Li replacing Ge (Li_Ge) in cristobalite-like germanium diselenide [I-42d] was studied in r2SCAN+rVV10 (remark: this charge state isn't settled), where its Bader charge of the Li atom in charge state +3 equals 0.90 e, its Bader charge of the Li atom in charge state +2 equals 0.89 e, its Bader charge of the Li atom in charge state +1 equals 0.89 e, its Bader charge of the Li atom in charge state 0 equals 0.89 e, its Bader charge of the Li atom in charge state -1 equals 0.88 e and its Bader charge of the Li atom in charge state -3 equals 0.87 e. Within r2SCAN meta-GGA, Li replacing Hf (Li_Hf) in ordered Hf0.5Zr0.5O2 [P2_1] (ordered alloy) (remark: this charge state isn't settled) is found to have a Bader charge of the Li atom in charge state +2 of 0.90 e.